{"compound": "tetragonal InIr2Ti2", "space_group": "P4/mbm", "method": "DFT-r2SCAN", "mean atomic volume [Å^3/atom]": 16.6}
{"compound": "orthorhombic RhTa", "space_group": "Pmma", "method": "DFT-r2SCAN", "mean atomic volume [Å^3/atom]": 15.6}
{"compound": "orthorhombic ZnIr2YLa", "space_group": "Pmmn", "system": "1.5 GPa", "method": "BEEF-vdW", "mean atomic volume [Å^3/atom]": 21.3}
{"compound": "orthorhombic SnCu5", "space_group": "Cmmm", "system": "16 GPa", "method": "PET-OMat-S (machine-learned potential)", "mean atomic volume [Å^3/atom]": 12.2}
{"compound": "trigonal Pt3VSe5Te3", "space_group": "P3m1", "method": "rVV10", "mean atomic volume [Å^3/atom]": 23.6}
{"compound": "rhombohedral NiPt2Co5", "space_group": "R3m", "method": "PET-OMat-S (machine-learned potential)", "mean atomic volume [Å^3/atom]": 12.4}
{"compound": "trigonal Al2MgGeO6", "space_group": "P-3m1", "system": "-0.8% (0001) biaxial strain", "method": "PET-OMAD-S+D3(BJ) (machine-learned potential)", "mean atomic volume [Å^3/atom]": 10.3}
{"compound": "orthorhombic ordered La3InSn0.5Ge0.5", "space_group": "F222", "method": "DFT-PBEsol", "mean atomic volume [Å^3/atom]": 29.7}